Simulation summary

Na2PbMnBr6 (R3), neutral V_{Na} center (site 2 of 2), 30-atom cell / r²SCAN / average outward movement of the atoms coordinating the defect site: 0.072 angstrom / largest host-atom relaxation distance: 0.135 angstrom
In5AlP4As2 (Pm) / GGA-PBEsol / computed max. energy gap near EF: 0.531 eV / computed electronic gap between occupied and empty levels: 0.531 eV
Ca2Cu2Ga (C2/c), (010) surface, 8.3 Å film / GGA-PBEsol / γ_surf: 0.95 J/m^2
TaW4S9Te (R3m), neutral V_{W} center (site 2 of 4), 45-atom cell, from the pure elements / PET-MAD-S 1.6 (machine-learned potential) (remark: doubtful: it includes the strain energy of another functional's geometry) / defect formation enthalpy ΔHf: 5.43 eV
Ti2AlSn (P4/mmm), neutral C_{i} center, 32-atom cell, from the pure elements / DFT-LDA (remark: doubtful: it includes the strain energy of another functional's geometry) / defect formation enthalpy ΔHf: -0.81 eV
BaYCuNiO5 (P4mm), neutral O_{i} center, 36-atom cell, from the pure elements / DFT-LDA (remark: doubtful: it includes the strain energy of another functional's geometry) / defect formation enthalpy ΔHf: -1.02 eV
Sr2Rh3Zn (R-3m), neutral V_{Rh} center, 24-atom cell / r²SCAN / mean density of states in a window of roughly ±0.4 eV centred on EF: 0.725 states/eV per atom
Sr3Pt (P312), Y_{Sr} center, 1 in 18 / r²SCAN+SOC (remark: doubtful: it includes the strain energy of another functional's geometry) / substitution energy E_sub: 0.18 eV